Computed values

When Sn3Sb2 (R-3m) is calculated with rev-vdW-DF2, the cell volume per atom is 29.9 Å³/atom. We ran r2SCAN on FeRhIr4 (Pmmm) and found that its D_calc is 18.60 g/cm^3, its energy relative to competing phases is 47 meV per atom, its cohesive energy of the solid is 6.48 eV atom⁻¹ and its electronic DOS g(E_F) is 0.90 per eV per atom.